With r2SCAN ΔSCF on r2SCAN+rVV10 geometries, we obtain for a C atom (bonded to H and 2 C, and to 2 Ta of the surface; C-C 1.45 to 1.50 Å, C-surface Ta 2.35 to 2.42 Å) of intact adsorbed pyridine on bare Ta(110) (coverage 0.81 per nm²) (remark: its lab check passed, but had no case like this) a C 1s core-level binding energy (CLBE, Fermi-level reference, aligned to one measured peak) of 284.52 eV. With PBEsol ΔSCF on r2SCAN+rVV10 geometries, we obtain for a C atom (in C12H31GaN3; bonded to 2 H, N and C; C-N 1.49 Å, C-C 1.51 Å; one of 2 alike) of reacted Ga(NEt2)3 (turned into C12H31GaN3 (with H from the slab, on O)) on α-cristobalite SiO2(101) with 4.9 single silanols per nm² (coverage 0.61 per nm²) (remark: its lab check passed, but had no case like this; other products may be lower) a C 1s BE (vs. E_vac of the adsorbate-free surface, one-point calibration to experiment) of 291.73 eV. Calculations on a C atom (bonded to 3 H and C; C-C 1.53 Å) of intact adsorbed ZnEt2 on pristine (10-10) facet of β-phase Si3N4 (coverage 0.76 × 10¹⁴ cm⁻²) with HSE06 ΔSCF on r2SCAN+rVV10 geometries (remark: its lab check passed, but had no case like this; at best metastable, as a reacted form is lower) yield a C 1s BE (vs. E_vac of the adsorbate-free surface, one-point calibration to experiment) of 289.05 eV. With PBEsol ΔSCF on r2SCAN+rVV10 geometries, we obtain for a C atom (bonded to H and 2 C, and to Zr of the surface; one of 3 alike) of intact adsorbed MgCp2 on bare monoclinic ZrO2(-111) (coverage 0.75 per nm²) (remark: its lab check passed, but had no case like this; partly dissociated, with a bond stretched by over 18%) a C 1s BE (vs. E_vac of the adsorbate-free surface, one-point calibration to experiment) of 289.06 eV. With r2SCAN ΔSCF on r2SCAN+rVV10 geometries, we obtain for a C atom (in C4H12NSi; bonded to N and 3 C) of the adsorbed product of the step SiH2(NHtBu)2 → SiH2(NHtBu)* + NHtBu* on bare TiN(100) surface (coverage 0.86 × 10¹⁴ cm⁻²) (remark: its lab check passed, but had no case like this; the program warned about the relaxation's electronic state; the product may have lower forms; the hole is probably overscreened in this small cell) a C 1s core-level binding energy (CLBE, Fermi-level reference, aligned to one measured peak) of 287.73 eV. Calculations on a C atom (bonded to 3 H and C; one of 2 alike) of intact adsorbed Ru(EtCp)2 on bare AlN(10-10) surface (coverage 0.59 × 10¹⁴ cm⁻²) with r2SCAN ΔSCF on r2SCAN+rVV10 geometries (remark: its lab check passed, but had no case like this; partly dissociated, with a bond stretched by over 18%) yield a C 1s BE (vs. E_vac of the adsorbate-free surface, one-point calibration to experiment) of 290.31 eV. With r2SCAN ΔSCF on r2SCAN+rVV10 geometries, we obtain for a C atom (in C2H5; bonded to 3 H and C) of the adsorbed product of the step ZnEt2 → ZnEt* + Et* on bare Cu(100) slab (coverage 0.99 × 10¹⁴ cm⁻²) (remark: its lab check passed, but had no case like this; the product may have lower forms) a C 1s core-level binding energy (CLBE, Fermi-level reference, aligned to one measured peak) of 284.24 eV. Calculations on a C atom (bonded to 3 H and Si; one of 3 alike) of intact adsorbed SiMe3(NMe2) on bare Si0.5Ge0.5(100) slab with surface dimers buckled in a p(2 × 2) pattern (coverage 0.82 × 10¹⁴ cm⁻²) with r2SCAN ΔSCF on r2SCAN+rVV10 geometries (remark: its lab check passed, but had no case like this; one random arrangement of the alloy) yield a C 1s BE (vs. E_vac of the adsorbate-free surface, one-point calibration to experiment) of 289.63 eV. Calculations on a C atom (in C11H24HfN3; bonded to H, 2 C and Hf; one of 5 alike) of reacted HfCp(NMe2)3 (turned into C11H24HfN3 (with H from the slab, on Hf and O)) on monoclinic HfO2(001) hydroxylated to 7.6 bridged OH groups/nm² (coverage 0.95 × 10¹⁴ cm⁻²) with PBEsol ΔSCF on r2SCAN+rVV10 geometries (remark: its lab check passed, but had no case like this; other products may be lower) yield a C 1s BE (vs. E_vac of the adsorbate-free surface, one-point calibration to experiment) of 290.02 eV. Calculations on a C atom (in C2H6In; bonded to 3 H and In; one of 2 alike) of the adsorbed product of the step S-H* + InMe3 → S-InMe2* + CH4 on zinc-blende ZnS(110) with mixed molecular and dissociated H2S, one per top Zn, one third as SH and H (coverage 0.82 × 10¹⁴ cm⁻²) with HSE06 ΔSCF on r2SCAN+rVV10 geometries (remark: its lab check passed, but had no case like this; the surface is metastable, as it has a lower form; the product may have lower forms) yield a C 1s BE (vs. E_vac of the adsorbate-free surface, one-point calibration to experiment) of 288.56 eV. With r2SCAN ΔSCF on r2SCAN+rVV10 geometries, we obtain for a C atom (bonded to H and 2 C, and to Ru of the surface; one of 4 alike) of intact adsorbed MgCp2 on bare RuAl(110) surface (coverage 1.00 × 10¹⁴ cm⁻²) (remark: its lab check passed, but had no case like this; partly dissociated, with a bond stretched by over 18%; at best metastable, as a reacted form is lower) a C 1s core-level binding energy (CLBE, Fermi-level reference, aligned to one measured peak) of 283.93 eV. With r2SCAN ΔSCF on r2SCAN+rVV10 geometries, we obtain for a C atom (bonded to H and 2 C; one of 9 alike) of intact adsorbed Mo(C6H6)2 on 0.25 ML O(hcp)/Ru(0001)-(2×2) (coverage 0.99 × 10¹⁴ cm⁻²) (remark: its lab check passed, but had no case like this; partly dissociated, with a bond stretched by over 18%; at best metastable, as a reacted form is lower; a bond of the surface opens) a C 1s core-level binding energy (CLBE, Fermi-level reference, aligned to one measured peak) of 284.17 eV. With PBEsol ΔSCF on r2SCAN+rVV10 geometries, we obtain for a C atom (bonded to 2 O and C) of intact adsorbed EtCOOH on bare Ge(100) slab with p(2×2) dimer buckling (coverage 0.78 × 10¹⁴ cm⁻²) (remark: less sure, as electrons probably drifted into a level that the hole pulls down) a C 1s BE (vs. E_vac of the adsorbate-free surface, one-point calibration to experiment) of 292.94 eV. With r2SCAN ΔSCF on r2SCAN+rVV10 geometries, we obtain for a C atom (in C5H13O2Si; bonded to 2 H, C and Si) of reacted Si(nPr)(OMe)3 (split into C5H13O2Si (on W) and CH3O (on W)) on bare W(110) slab (coverage 0.67 × 10¹⁴ cm⁻²) (remark: its lab check passed, but had no case like this; other products may be lower) a C 1s core-level binding energy (CLBE, Fermi-level reference, aligned to one measured peak) of 284.23 eV. With RPBE ΔSCF on r2SCAN+rVV10 geometries, we obtain for a C atom (bonded to H and 2 C, and to 2 Mo of the surface; one of 2 alike) of intact adsorbed (benzene)(1,3-cyclohexadiene)ruthenium on bare Mo(110) slab (coverage 0.89 × 10¹⁴ cm⁻²) (remark: its lab check passed, but had no case like this; partly dissociated, with a bond stretched by over 18%) a C 1s core-level binding energy (CLBE, Fermi-level reference, aligned to one measured peak) of 284.35 eV. Calculations on a C atom (in a molecule with no bond to the surface; bonded to 2 H, N and C) of intact adsorbed BuNH2 on hydroxylated α-Al2O3(0001) (15.3 bridging OH/nm²) (coverage 0.73 × 10¹⁴ cm⁻²) with r2SCAN ΔSCF on r2SCAN+rVV10 geometries yield a C 1s BE (vs. E_vac of the adsorbate-free surface, one-point calibration to experiment) of 290.38 eV. With HSE06 ΔSCF on r2SCAN+rVV10 geometries, we obtain for a C atom (bonded to 3 H and C; one of 2 alike) of intact adsorbed iPrOH on bare GaAs(110) surface (coverage 0.74 × 10¹⁴ cm⁻²) (remark: its lab check passed, but had no case like this) a C 1s BE (vs. E_vac of the adsorbate-free surface, one-point calibration to experiment) of 290.23 eV. Calculations on a C atom (bonded to 3 H and C; 3.4 Å above the adsorbate-free surface's top heavy atom) of intact adsorbed AlEt3 on bare Co(0001) slab (coverage 1.19 × 10¹⁴ cm⁻²) with r2SCAN ΔSCF on r2SCAN+rVV10 geometries (remark: its lab check passed, but had no case like this; partly dissociated, with a bond stretched by over 18%; at best metastable, as a reacted form is lower) yield a C 1s core-level binding energy (CLBE, Fermi-level reference, aligned to one measured peak) of 284.50 eV. Calculations on a C atom (in CH3Zn; bonded to 3 H and Zn) of reacted ZnMe2 (split into CH3ClZn (with Cl from the slab, with no bond to the surface) and CH3 (on Si)) on Cl/Si(100)-(2×1) (1 ML, one Cl per dimer atom) (coverage 0.85 × 10¹⁴ cm⁻²) with PBEsol ΔSCF on r2SCAN+rVV10 geometries (remark: its lab check passed, but had no case like this; other products may be lower) yield a C 1s BE (vs. E_vac of the adsorbate-free surface, one-point calibration to experiment) of 289.25 eV. Calculations on a C atom (bonded to O and Co; one of 2 alike) of intact adsorbed dicobalt hexacarbonyl tert-butylacetylene on bare Ir(111) (coverage 0.63 per nm²) with r2SCAN ΔSCF on r2SCAN+rVV10 geometries (remark: its lab check passed, but had no case like this; partly dissociated, with a bond stretched by over 18%; at best metastable, as a reacted form is lower) yield a C 1s core-level binding energy (CLBE, Fermi-level reference, aligned to one measured peak) of 285.77 eV. With HSE06 ΔSCF on r2SCAN+rVV10 geometries, we obtain for a C atom (in C2H6Al; bonded to 3 H and Al; C-Al 1.99 Å) of the adsorbed product of the step O-H* + AlMe3 → O-AlMe2* + CH4 on OH-terminated β-Ga2O3(010) with 5.8 terminal and 5.8 bridging hydroxyls per nm² (coverage 0.73 × 10¹⁴ cm⁻²) (remark: its lab check passed, but had no case like this; the product may have lower forms) a C 1s BE (vs. E_vac of the adsorbate-free surface, one-point calibration to experiment) of 287.97 eV. Calculations on a C atom (bonded to H and 2 C; one of 5 alike) of intact adsorbed aniline on bare Cu2O(111) surface (coverage 0.81 × 10¹⁴ cm⁻²) with PBEsol ΔSCF on r2SCAN+rVV10 geometries (remark: its lab check passed, but had no case like this; another termination may be more stable; the surface is metastable, as it has a lower form; includes a rearrangement of the slab; less sure, as electrons probably drifted into a level that the hole pulls down) yield a C 1s BE (vs. E_vac of the adsorbate-free surface, one-point calibration to experiment) of 289.91 eV. Calculations on a C atom (bonded to 3 H and C) of intact adsorbed EtSH on bare, unpassivated (101) surface of the anatase polymorph of TiO2 (coverage 0.86 × 10¹⁴ cm⁻²) with HSE06 ΔSCF on r2SCAN+rVV10 geometries (remark: its lab check passed, but had no case like this) yield a C 1s BE (vs. E_vac of the adsorbate-free surface, one-point calibration to experiment) of 290.46 eV. With RPBE ΔSCF on r2SCAN+rVV10 geometries, we obtain for a C atom (bonded to 2 H, C and Ga, and to Ta of the surface) of intact adsorbed GaEt3 on clean cubic TaN(100) in a distorted geometry (coverage 0.65 × 10¹⁴ cm⁻²) (remark: its lab check passed, but had no case like this; the thin slab distorts; the surface is metastable, as it has a lower form; the slab is probably too thin, so it may be 0.4 eV off) a C 1s core-level binding energy (CLBE, Fermi-level reference, aligned to one measured peak) of 284.58 eV.